{"compound": "triclinic AsN3O2Si4", "space_group": "P1", "system": "P1 site ordering, fraction of unlike pairs = 46%", "method": "PBEsol", "theoretical E_g [eV]": 3.21}
{"compound": "trigonal CsF6LiZr", "space_group": "P312", "system": "biaxially strained by -3% in the (0001) plane", "method": "r²SCAN", "theoretical E_g [eV]": 7.65}